Computed values

Task: estimate the HSE06 on r2SCAN geometries result for an O atom (bonded to 3 In and 1 Zn at 1.94 to 2.27 Å) in low-density amorphous InGaZnO₄ (5.53 g/cm³) (quenched sample no. 8, free of defects) (remark: such values missed their lab check; a learned potential made the glass).
Answer: oxygen-17 quadrupolar coupling C_Q 3.27 MHz